Calculated properties

Compound  Space group  System  Theory  Remark  Work function [eV]
Y2ScZn (110) surface  P4mm  slab thickness = 4.8 Å  r2SCAN  -  3.07
Ba3Pd2Cu2  C2/m  (010) surface, 10.9 Å film  vdW-DF2  -  3.02
HfTiFeIr (110) surface  F-43m  slab thickness = 4.4 Å  r2SCAN  doubtful  4.14
Cr2GaN  R3m  (11-20) surface, 8.5 Å film  HSE06  doubtful  4.12
PdAu2Sn6  C2/m  (100) surface, 5.0 Å film  r2SCAN  -  4.48
ordered Cs0.75Na0.25Te (010) surface  Immm  slab thickness = 9.7 Å  HSE06  -  3.69
Ti3W (001) surface  Cmcm  slab thickness = 4.4 Å  HSE12s  -  4.10
ThCr2Si2-type NpFe2Ge2 (100) surface  -  slab thickness = 4.0 Å  PBEsol  -  4.39
ScAl2 (11-20) surface  P6/mmm  slab thickness = 6.7 Å  HSE06  -  4.32
ZrRuPdGa (100) surface  I-4m2  slab thickness = 6.3 Å  HSE06  -  4.00
RuSn2  I4/mcm  (100) surface, 9.5 Å film  r2SCAN  -  4.40
Mg6RhBi2 (10-10) surface  P-62m  slab thickness = 21.1 Å  r2SCAN+SOC  -  3.65
Hf2CuGe  P21/m  (010) surface, 7.5 Å film  r2SCAN+D3(BJ)-ATM  -  3.66
ordered In0.8Al0.2P0.8Sb0.2 (100) surface  I-4m2  slab thickness = 6.3 Å  r2SCAN  -  4.74
WCr (001) surface  P4/nmm  slab thickness = 6.0 Å  BLYP  -  3.30
La2RuCo3 (10-10) surface  P6_3/mmc  slab thickness = 13.3 Å  PBEsol  -  2.41